Simulation summary

Crystal  System  Functional  Calculated min. direct gap [eV]
Sn3S4Se2  freestanding sheet  DFT (PBEsol)  0.997